Calculated properties

orthorhombic CsAlTiO4 (Imm2, No. 44), (130) slab | r2SCAN meta-GGA | surface energy σ: 0.94 J/m2
orthorhombic VW2B4 (Immm, No. 71), (110) slab | r2SCAN meta-GGA | surface energy σ: 2.43 J/m2
defect chalcopyrite cadmium gallium telluride (I-4, No. 82), (101) slab, another cut of the same face | r2SCAN+rVV10 (remark: may be polar) | surface energy σ: 0.54 J/m2
monoclinic MnIr2 (Cm, No. 8), (10-1) slab | r2SCAN+rVV10 | surface energy σ: 2.86 J/m2
orthorhombic Er2PtAu (Pmc21, No. 26), (102) slab | r2SCAN meta-GGA | surface energy σ: 1.15 J/m2
tetragonal SrPd4As2 (P42/mnm, No. 136), (100) slab | r2SCAN meta-GGA | surface energy σ: 1.08 J/m2
monoclinic MgSc4S7 (Cm, No. 8), (001) slab | r2SCAN+rVV10 (remark: may be polar) | surface energy σ: 0.82 J/m2
SrZn5 (P6/mmm), (20-21) surface | r2SCAN meta-GGA | surface energy σ: 0.93 J/m2